Computed values

compound & space group & system & theory & remark & result & experimental value \\
\hline
CHfNTa & P3m1, no. 156 & Si atom occupying a C lattice site (SiC), 1 in 9 & MACE-MPA-0 (machine-learned potential) & - & substitution energy E_sub 3.96 eV & - \\
MgSn7O8 & Amm2 & - & SevenNet-0+D3(BJ) (machine-learned potential) & - & heat of formation -1.50 eV atom⁻¹ & - \\
1T-HfTe2 & P-3m1, no. 164 & Na atom occupying a Hf lattice site (NaHf), 1 in 9 & r2SCAN+D3(BJ) & - & density of states within about 0.4 eV of the Fermi energy 0.319 states/eV per atom & - \\
Cu2Se3Si & Imm2, no. 44 & - & DFT-r2SCAN & - & unit cell dimension a 3.888 Å; lattice constant b 11.55 Å; lattice parameter c 5.535 Å; theoretical density 5.239 g cm⁻³; average nearest-neighbour interatomic distance 2.327 Å; shortest nearest-neighbor distance 2.259 Å & Cu2Se3Si (β, monoclinic, Cc): density 5.237 g/cm³ (X-ray density) \\
AsBrS & P21/m, no. 11 & two-dimensional structure, 3 layers & rVV10 & - & electron affinity χ 5.14 eV & - \\
As2BaNa4 & R-3m, no. 166 & (11-20) surface plane, 12.5 Å film & PET-OMAD-S+D3(BJ) (machine-learned potential) & - & surface energy per unit area 0.73 J/m² & - \\
Zr5AlSn2 & C2/c & neutral Zr-on-Sn antisite, 32-atom cell & DFT-PBEsol & - & density of states within about 0.4 eV of the Fermi energy 0.980 states/eV per atom & - \\
HfO8TaTiZr & P2, no. 3 & - & DFT-PBEsol & - & density of states within about 0.4 eV of the Fermi energy 0.401 states/eV per atom; spin polarization near EF 46.71 %; largest single-site spin moment (m_max) 0.465 μ_B; energy of mixing ΔE_mix (reference states: Hf2TaTiO8 and Zr2TaTiO8, both in space group C222) 0.642 meV/atom & - \\
Al4Cu4Ta3W & Cm, no. 8 & Ti atom occupying a Ta lattice site (TiTa) (next to 7 Al, 5 Cu, 1 Ta and 3 W), 1 in 9 & DFT-r2SCAN & - & unit cell dimension a 8.463 Å; lattice constant b 5.004 Å; lattice parameter c 7.982 Å; mean dopant–neighbour distance over the 16 closest atoms 2.920 Å; volume change per atom -0.018 % & - \\
CMoV & P3m1, no. 156 & neutral vacant vanadium site (Va_V), 27-atom cell & DFT-HSE06 & - & density of states within about 0.4 eV of the Fermi energy 0.424 states/eV per atom & - \\
ordered Mg0.5Cd0.5S & Pmmn, no. 59 & (010) surface plane, 7.9 Å film & DFT-HSE06 & - & surface energy per unit area 0.38 J/m² & - \\
ordered In0.5Ga0.5Se0.5Te0.5 & P63mc, no. 186 & Pb atom occupying an In lattice site (PbIn), 1 in 8 & DD-PBE0 & doubtful & calculated energy separation between the highest filled and lowest empty states 0.000 eV; total magnetization of the cell 0.500 μ_B; largest single-site spin moment (m_max) 0.084 μ_B & - \\
Br2HTl & I4/mcm, no. 140 & (100) surface plane, 11.0 Å film & DFT-PBEsol & - & surface energy per unit area 0.11 J/m² & - \\
Co3Cr & - & (0001)-oriented film, about 8 Å thick, with Ni for the outermost Co & DFT-r2SCAN & doubtful: the cells may be in different spin or electronic states, so their differences needn't come from the stated change & density of states within about 0.2 eV of the Fermi energy 1.113 states/eV per atom; spin polarization near EF 15.93 %; largest single-site spin moment (m_max) 2.691 μ_B & - \\
BiSSbTe2 & P1, no. 1 & neutral vacant Sb site (VSb) (3-fold site), 30-atom cell, from the pure elements & rev-vdW-DF2 & - & E_f 1.68 eV & - \\
NpPt3 & P63/mmc & neutral Np vacancy (site 1 of 2), 32-atom cell & DFT-r2SCAN & - & density of states within about 0.4 eV of the Fermi energy 0.696 states/eV per atom; spin polarization near EF 39.25 %; total magnetization of the cell 20.87 μ_B; largest single-site spin moment (m_max) 3.068 μ_B & - \\
CY2 electride & R-3m, no. 166 & neutral O interstitial defect (O_i), 36-atom cell & DFT-r2SCAN & - & density of states within about 0.4 eV of the Fermi energy 0.632 states/eV per atom & - \\
ordered Cd0.5Hg0.5S0.5Se0.25Te0.25 & Amm2, no. 38 & - & DFT-r2SCAN & - & average distance from Hg to its 4 nearest neighbors 2.673 Å & - \\
Cr2MoVN4 & P-6m2 & (11-20) surface, 4.1 Å film & DFT-PBEsol & doubtful & calculated energy band gap 0.00 eV & - \\
Cl3FRb2V & Immm, no. 71 & (100) surface plane, 8.4 Å film & AM05 & not the ground state & net spin moment 0.43 Bohr magnetons per atom & - \\
C2NTe3Y6 & C2/m, no. 12 & (010) surface plane, 5.6 Å film & DFT-HSE06 & doubtful: it includes the strain energy of another functional's geometry & surface energy per unit area 1.37 J/m² & - \\
CaCu2O4Sb2Se2 & C2/m, no. 12 & Bi atom occupying a Sb lattice site (BiSb), 1 in 8 & r2SCAN+D3(BJ) & - & substitution energy E_sub 0.25 eV & - \\
AlTaTiW & P4mm, no. 99 & (110) surface plane, 4.6 Å film & PET-OMAD-S (machine-learned potential) & - & surface energy per unit area 2.32 J/m² & - \\
Ti4CoSn & P4/mcc & (101) surface, 8.0 Å film & PET-OMat-S (machine-learned potential) & - & surface energy per unit area 1.28 J/m² & - \\
RhSiTa & Pnma, no. 62 & - & PET-OMat-S (machine-learned potential) & - & heat of formation -0.83 eV atom⁻¹ & - \\
CoFe2Mn2 & Fmmm, no. 69 & (010) surface plane, 7.9 Å film & SOGGA & doubtful: it includes the strain energy of another functional's geometry & surface energy per unit area 3.03 J/m² & - \\
Sc2S2Se & Immm & (100) surface, 7.4 Å film & DFT-HSE06 & - & surface energy per unit area 0.95 J/m² & - \\
Au6Cu2In & Immm, no. 71 & - & DFT-r2SCAN & - & B0 138 GPa & - \\
Se3TaTl & Pnma, no. 62 & (010) surface plane, 5.4 Å film & DFT-HSE06 & - & calculated energy band gap 1.76 eV & - \\
AgRh2Se4 & I41/amd, no. 141 & neutral native Rh interstitial (Rh_i), 28-atom cell, from the pure elements & SCAN+rVV10 & doubtful: it includes the strain energy of another functional's geometry & E_f 0.77 eV & - \\
IrNi4 & I4/m & - & optPBE-vdW & - & density of states within about 0.2 eV of the Fermi energy 1.754 states/eV per atom; spin polarization near EF 0.26 %; largest single-site spin moment (m_max) 0.206 μ_B & - \\
B2Ta3 & P4/mbm, no. 127 & (101) surface plane, 5.8 Å film & HSE12s & doubtful: it includes the strain energy of another functional's geometry & surface energy per unit area 4.04 J/m² & - \\